Simulation summary

[LDA] VFeSb [F-43m], on the lattice of NbFeSb: lowest optical phonon frequency at Γ (imaginary shown as negative) = 180.2 cm-1
[SevenNet-0 (machine-learned potential)] cubic Fe13 Si3 [Pm-3m]: lowest optical phonon frequency at Γ (imaginary shown as negative) = 59.28 cm-1
[PBE] orthorhombic tridymite (silica) [C222_1]: lowest optical phonon frequency at Γ (imaginary shown as negative) = 55.30 cm-1
[PET-OMat-S (machine-learned potential)] rhombohedral Al4 In1 [R-3m]: lowest optical phonon frequency at Γ (imaginary shown as negative) = 25.48 cm-1
[r2SCAN] cubic perovskite BaMoO3 [Pm-3m]: lowest optical phonon frequency at Γ (imaginary shown as negative) = 144.4 cm-1
[MACE-MPA-0 (machine-learned potential)] trigonal Cd1 Mn2 Te3 [P3m1]: lowest optical phonon frequency at Γ (imaginary shown as negative) = 20.30 cm-1
[SevenNet-l3i5 (machine-learned potential)] tetragonal Al4 As1 P3 [P-4m2]: lowest optical phonon frequency at Γ (imaginary shown as negative) = 96.20 cm-1
[PET-OMat-S (machine-learned potential)] monoclinic Hg1 S1 Te5 Zn5 [Cm]: lowest optical phonon frequency at Γ (imaginary shown as negative) = 20.53 cm-1
[PBEsol] hexagonal Al2 N3 Sc1 [P6_3mc]: lowest optical phonon frequency at Γ (imaginary shown as negative) = 76.29 cm-1, ⟨ε∞⟩ = 5.550, directionally averaged long-wavelength refractive index = 2.356, extraordinary minus ordinary refractive index = -0.003
[PBEsol] Mo1 Te6 W2, 2D form: lowest optical phonon frequency at Γ (imaginary shown as negative) = 46.93 cm-1
[MACE-MPA-0 (machine-learned potential)] antiperovskite Ca3PbO [Pm-3m], -1% uniaxial strain along [110]: lowest optical phonon frequency at Γ (imaginary shown as negative) = 81.37 cm-1
[PBEsol] cubic potassium bismuthide [Fm-3m]: lowest optical phonon frequency at Γ (imaginary shown as negative) = 55.28 cm-1
[r2SCAN] cubic Ge4 Si3 Sn1 [P-43m], +2% (001) biaxial strain: lowest optical phonon frequency at Γ (imaginary shown as negative) = 81.22 cm-1
[MACE-MPA-0 (machine-learned potential)] tetragonal Ba2 Bi1 Nb1 O6 [P4/mmm]: lowest optical phonon frequency at Γ (imaginary shown as negative) = -255.9 cm-1
[PBEsol] orthorhombic tantala [Cmmm], -0.5% (001) biaxial strain: lowest optical phonon frequency at Γ (imaginary shown as negative) = -25.34 cm-1, ⟨ε∞⟩ = 5.511, directionally averaged long-wavelength refractive index = 2.348; vs measured: unstrained Ta2O5 (phase not stated): electronic permittivity = 4.8, refractive index = 2.24 (single crystal, at 514.5 nm)
[PBEsol] ZrSi5C6 [P3m1]: lowest optical phonon frequency at Γ (imaginary shown as negative) = -36.75 cm-1
[PET-MAD-S 1.6 (machine-learned potential)] rhombohedral Cd1 Se1 Te1 Zn1 [R3m], +1.5% uniaxial deformation along [1-100]: lowest optical phonon frequency at Γ (imaginary shown as negative) = 38.72 cm-1
[PBE+D3(BJ)] B2NP [P-6m2]: lowest optical phonon frequency at Γ (imaginary shown as negative) = -208.8 cm-1
[PET-OMAD-S (machine-learned potential)] orthorhombic O5 Ti1 W1 [Pmc2_1]: lowest optical phonon frequency at Γ (imaginary shown as negative) = 11.53 cm-1
[PET-MAD-S 1.6 (machine-learned potential)] rhombohedral O8 Si1 Sn2 W1 [R3m]: lowest optical phonon frequency at Γ (imaginary shown as negative) = -117.6 cm-1
[PET-OMAD-S+D3(BJ) (machine-learned potential)] monoclinic Mo2 S1 Se2 Te1 [Cm]: lowest optical phonon frequency at Γ (imaginary shown as negative) = 33.69 cm-1
[r2SCAN] rhombohedral In1 N5 Sc4 [R-3m]: lowest optical phonon frequency at Γ (imaginary shown as negative) = 101.8 cm-1
[PBE] FeSi-type RuSi [P213], +3% uniaxial strain along [111]: lowest optical phonon frequency at Γ (imaginary shown as negative) = 156.2 cm-1
[PET-OMat-S (machine-learned potential)] orthorhombic Ir3 O8 Ru1 [Cmmm]: lowest optical phonon frequency at Γ (imaginary shown as negative) = 160.7 cm-1